Simulation summary

TaCo (No. 11)
functional: r²SCAN
aggregate shear-wave velocity V_S: 2.682 km/s
Debye temperature Θ_D from the average sound velocity: 370.3 K

Y2Sc2InN5 (No. 12)
functional: MACE-MPA-0 (machine-learned potential)
aggregate shear-wave velocity V_S: 4.550 km/s
Debye temperature Θ_D from the average sound velocity: 636.5 K

VNi (No. 51)
functional: GGA-PBEsol
aggregate shear-wave velocity V_S: 3.439 km/s
Debye temperature Θ_D from the average sound velocity: 508.8 K

Na2YLaTe4 (P2/m)
functional: GGA-PBEsol
aggregate shear-wave velocity V_S: 1.861 km/s
Debye temperature Θ_D from the average sound velocity: 193.7 K

Ba2OHI (No. 2), P-1 order with 57% unlike pairs
functional: MACE-MPA-0 (machine-learned potential)
aggregate shear-wave velocity V_S: 1.546 km/s
Debye temperature Θ_D from the average sound velocity: 164.0 K

Fe7Mn3PdNi3 (No. 99)
functional: GGA-PBEsol
remark: doubtful
aggregate shear-wave velocity V_S: 3.628 km/s
Debye temperature Θ_D from the average sound velocity: 540.7 K

Hg4SSe2Te (No. 121)
functional: Stillinger-Weber (force field)
aggregate shear-wave velocity V_S: 1.506 km/s
Debye temperature Θ_D from the average sound velocity: 164.7 K

La2Y2PtCu3 (No. 8)
functional: MACE-MPA-0 (machine-learned potential)
aggregate shear-wave velocity V_S: 1.498 km/s
Debye temperature Θ_D from the average sound velocity: 174.9 K

NaHgS (No. 12)
functional: GGA-PBEsol
aggregate shear-wave velocity V_S: 1.107 km/s
Debye temperature Θ_D from the average sound velocity: 125.8 K

CaLaMn4As4 (No. 123)
functional: GGA-PBEsol
aggregate shear-wave velocity V_S: 2.507 km/s
Debye temperature Θ_D from the average sound velocity: 323.0 K

Mg2HgCdSe4 (No. 143)
functional: PET-OMat-S+D3(BJ) (machine-learned potential)
aggregate shear-wave velocity V_S: 1.678 km/s
Debye temperature Θ_D from the average sound velocity: 186.6 K

Ca3CdO (No. 221)
functional: GGA-PBEsol
remark: doubtful
aggregate shear-wave velocity V_S: 2.973 km/s
Debye temperature Θ_D from the average sound velocity: 347.6 K

W2IrRh3Al2 (No. 65)
functional: PET-OMAD-S (machine-learned potential)
aggregate shear-wave velocity V_S: 3.126 km/s
Debye temperature Θ_D from the average sound velocity: 431.1 K

MoCr2AlC2 (No. 194)
functional: GGA-PBEsol
aggregate shear-wave velocity V_S: 4.333 km/s
Debye temperature Θ_D from the average sound velocity: 646.3 K

Cr2TaNbC4 (No. 74), Imma order with 62% unlike pairs
functional: PET-OMat-S (machine-learned potential)
remark: not the ground state
aggregate shear-wave velocity V_S: 4.046 km/s
Debye temperature Θ_D from the average sound velocity: 615.6 K

Ga2PN (No. 26)
functional: r²SCAN
aggregate shear-wave velocity V_S: 3.877 km/s
Debye temperature Θ_D from the average sound velocity: 515.3 K

SnGe5C2 (No. 25)
functional: GFN1-xTB (tight binding)
aggregate shear-wave velocity V_S: 2.689 km/s
Debye temperature Θ_D from the average sound velocity: 337.7 K

CrRuGa (No. 156)
functional: GGA-PBEsol
remark: doubtful
aggregate shear-wave velocity V_S: 2.707 km/s
Debye temperature Θ_D from the average sound velocity: 384.6 K

Sc2Ag2Cu2InSn (No. 115)
functional: r²SCAN
remark: doubtful
aggregate shear-wave velocity V_S: 2.094 km/s
Debye temperature Θ_D from the average sound velocity: 268.8 K

Fe9Al2Zn (No. 164)
functional: r²SCAN
aggregate shear-wave velocity V_S: 2.647 km/s
Debye temperature Θ_D from the average sound velocity: 387.0 K

TiNbSb (No. 129)
functional: GGA-PBEsol
aggregate shear-wave velocity V_S: 3.204 km/s
Debye temperature Θ_D from the average sound velocity: 403.8 K

TiIr2 (No. 227)
functional: GGA-PBEsol
aggregate shear-wave velocity V_S: 2.921 km/s
Debye temperature Θ_D from the average sound velocity: 388.9 K

B19 WIr (Pmma)
functional: HSE
aggregate shear-wave velocity V_S: 3.087 km/s
Debye temperature Θ_D from the average sound velocity: 417.4 K

Sc2GeSe4 (No. 2)
functional: PET-OMat-S (machine-learned potential)
aggregate shear-wave velocity V_S: 2.294 km/s
Debye temperature Θ_D from the average sound velocity: 261.4 K

CdMnSi (No. 129)
functional: r²SCAN
remark: not the ground state
aggregate shear-wave velocity V_S: 2.448 km/s
Debye temperature Θ_D from the average sound velocity: 315.2 K

MoCu2 (No. 139)
functional: GGA-PBEsol
aggregate shear-wave velocity V_S: 2.688 km/s
Debye temperature Θ_D from the average sound velocity: 385.8 K

CaLaInSn (No. 38)
functional: HSE
aggregate shear-wave velocity V_S: 2.276 km/s
Debye temperature Θ_D from the average sound velocity: 237.6 K

MnFeF6 (R-3)
functional: GGA-PBEsol
remark: not the ground state
aggregate shear-wave velocity V_S: 2.687 km/s
Debye temperature Θ_D from the average sound velocity: 360.9 K

Mg2Cd2S3Se (No. 35)
functional: GGA-PBEsol
aggregate shear-wave velocity V_S: 2.110 km/s
Debye temperature Θ_D from the average sound velocity: 243.8 K

SrCaNI (No. 187)
functional: HSE
aggregate shear-wave velocity V_S: 2.567 km/s
Debye temperature Θ_D from the average sound velocity: 290.8 K

InAlSbAs (No. 156)
functional: r²SCAN
aggregate shear-wave velocity V_S: 2.478 km/s
Debye temperature Θ_D from the average sound velocity: 267.7 K

alpha-scandium
functional: BEEF-vdW
aggregate shear-wave velocity V_S: 3.251 km/s
Debye temperature Θ_D from the average sound velocity: 370.5 K
measured: transverse speed of sound = 3.07 km/s, Debye temperature = 360 K (hcp)